Computed values

compound; space group; system; functional; remark; net magnetization [Bohr magnetons per atom]
LaCoPdP2; -; (110) film, about 8 Å thick ({100} on the underlying tetragonal axes), with Fe for the outermost Co; DFT-r2SCAN; -; 0.27
WCo5; P-62m; (10-10) surface, 15.1 Å film; DFT-HSE06; doubtful: the cells may be in different spin or electronic states, so their differences needn't come from the stated change; 1.40
MnTe; F-43m, cubic; -; SCAN+rVV10; -; 2.50
K2MnI5Cl; I4mm; -; DFT (LDA); -; 0.34
RuCo4Ni; Amm2; (110) surface, 5.3 Å film; DFT-PBEsol; -; 1.20
RuCo2Al; Fm-3m; (110) surface, 4.1 Å film; PBEsol+SOC; -; 0.70
InMnI₃(110) surface; C2/m, monoclinic; 8.5 Å thick film; DFT-HSE06; not the ground state; 1.00
zircon-type GdVO₄(100) surface; -; 10.8 Å thick film; HSE12s; -; 1.17
Co₂Al; I4/mcm, tetragonal; -; OFR2; -; 0.86
CuSO₄; P2₁/m, monoclinic; two-dimensional crystal, 3 ML; rev-vdW-DF2; not the ground state; 0.17
Pt₄Ni₄Ga; -; (100)-oriented film, slab thickness of about 8 Å, indexed in the ordered cell, Ni atoms nearest the surface replaced with Co; DFT-PBEsol; -; 0.61
Sm2Mo2C3; C2/m; -; DFT-PBEsol; -; 1.61